First-principles data

## AuCdSb (space group P2₁3)
BEEF-vdW results
density of states within about 0.4 eV of the Fermi energy: 0.442 states/eV per atom